Q: What does rev-vdW-DF2 give for an atomically thin sheet of chromium tribromide (CrBr3) [R-3, No. 148] (layer count 2)?
A: The mean distance to the nearest neighbour is 2.502 Å, the height between the outermost atoms is 8.970 Å and the mean spacing of the layers is 6.101 Å.

Task: estimate the PBE result for a neutral indium vacancy in delafossite silver indium oxide (28-atom supercell, elemental reference states).
Answer: defect formation energy 6.90 eV

Q: What does LDA give for a sheet of SbInSeTe2 [R3m] (1 layer)?
A: The calculated band gap is 0.49 eV.

Q: What does PBE give for ordered Mg0.5Zn0.5Se [P3m1, No. 156]?
A: The lattice constant a is 4.146 Å, the lattice constant c is 6.789 Å, the density is 4.069 g/cm³, the mean distance to the nearest neighbour is 2.511 Å and the shortest distance between two atoms is 2.483 Å.

Q: What does PBE give for bcc indium?
A: The lattice constant a is 3.818 Å, the density is 6.849 g/cm³, the mean distance to the nearest neighbour is 3.307 Å and the mean distance from In to its 8 nearest neighbours is 3.307 Å.
Experimentally, In (face-centred tetragonal, I4/mmm) has a density of 7.29 g/cm³ (293 K, X-ray diffraction).

Q: What does PBEsol give for a neutral oxygen vacancy (next to 1 Hf and 2 Sn) in HfSn2GeO8 [Immm, No. 71] (24 atoms/cell)?
A: The mean outward shift of the defect site's first shell of neighbours is -0.086 Å and the largest shift of a host atom is 0.168 Å.

Q: What does PBEsol give for Bi substituting for S (next to 3 Cd and 1 Hg) in Cd2Hg4S3Te3 [P3m1] (1 in 9)?
A: The substitution energy is 1.86 eV.

Task: estimate the PET-OMat-S (machine-learned potential) result for CrW3 [Fm-3m].
Answer: bulk modulus 271 GPa

Task: estimate the r2SCAN+D3(BJ)-ATM result for sulfur replacing nitrogen in In3NP2 [P3m1, No. 156] (1/4 substitution).
Answer: calculated gap between filled and empty levels 0.000 eV

Task: estimate the PW91 result for MnSnO3 [R3c].
Answer: largest spin moment on one atom 4.302 μB

Q: What does WC give for a CoNi2Si6(11-20) slab [P-3m1, No. 164] (slab thickness = 5.7 Å)?
A: The work function is 4.89 eV.

Task: estimate the PBEsol result for the (010) surface of SnGeO4 [P21/c] (7.4 Å film).
Answer: mean distance to the nearest neighbour 1.883 Å, distance between the film's outermost nuclei 6.630 Å and shortest distance between two atoms 1.778 Å